Computed values

Within PET-OMAD-S (machine-learned potential), Ru₃Ga (space group P6₃/mmc) is found to have an average volume per atom of 13.5 Å3/atom.